Simulation summary

At the DD-r2SCANH level, a Li atom occupying a Si lattice site (site 1 of 2) in SiO₂ (space group P2₁2₁2₁) (1 out of 8) shows a calculated gap between filled and empty levels of 4.181 eV, a net spin moment of the cell of 3 μB and a largest spin moment on one atom of 0.764 μB.
At the HSE06 level, PrNiON (space group Pmmm) shows a largest spin moment on one atom of 1.887 μB.
According to SevenNet-l3i5 (machine-learned potential), Pb₄Se₃ (space group C2/m) has a volume of 31.3 Å³/atom.
At the PET-OMAD-S (machine-learned potential) level, a neutral Al vacancy (4-fold site) in Ba2Au2Al6Si3 (space group I4mm) (26-atom cell, from the pure elements) shows a defect formation energy of 0.60 eV.
At the r2SCAN+SOC level, the (110) facet of Au₂Pd₂V (space group I4/mmm) (3.9 Å thick) shows a density of states within about 0.2 eV of the Fermi level of 0.922 states/eV per atom.
At the HSE12 level, the (110) facet of Zn₄Pt₅Fe (space group P4/mmm) (7.9 Å thick) shows a density of states within about 0.2 eV of the Fermi level of 0.203 states/eV per atom, a spin polarisation near the Fermi level of -5.02 % and a largest spin moment on one atom of 3.582 μB.
According to rev-vdW-DF2, the (101) facet of NbTi₄Ge₃ (space group I4/mcm) (11.3 Å thick) has a work function of 3.89 eV.
At the LDA level, CuAgZnZrSe4 (space group C2) (remark: doubtful: it includes the strain energy of another functional's geometry) shows an energy of mixing from Cu2ZnZrSe4 and Ag2ZnZrSe4 in the Fmm2 structure of -2.627 meV/atom.
At the HSE06 level, the neutral Lu vacancy in LuLi₃Br₆ (space group C2) (calculated in a cell of 50 atoms) shows a calculated widest gap near the Fermi level of 3.540 eV, a calculated gap between filled and empty levels of 0.225 eV, a net spin moment of the cell of 1 μB and a largest spin moment on one atom of 0.201 μB.
At the SCAN level, a neutral Cu vacancy in Ag3CuI4 (space group I-42m) (32-atom cell, from the pure elements) (remark: doubtful: it includes the strain energy of another functional's geometry) shows a defect formation energy of 0.12 eV.
According to PBEsol, a Cd atom occupying a Cu lattice site in CuCoTi₂ (space group Fm3̄m) (1 out of 8) has a density of states within about 0.4 eV of the Fermi level of 1.206 states/eV per atom.
According to r2SCAN, a neutral Mg interstitial in Na2MgZrSe4 (space group P2/m) (32-atom cell, from the pure elements) has a defect formation energy of 0.85 eV.